Computed values

With PET-OMAD-S+D3(BJ) (machine-learned potential), we obtain for cuprous nitride (Cu3N) (space group Pm-3m, #221) (+1.6% biaxial strain in (110), no Poisson relaxation) an energy relative to the unstrained cell of 5.944 meV/atom and a mean in-plane stress, positive in tension of 4.410 GPa.

With optB88-vdW, we obtain for NbAu (space group P4/mmm, #123) (biaxial ε_∥ = -1%, (001) plane) (remark: doubtful) an energy relative to the unstrained cell of 1.235 meV/atom.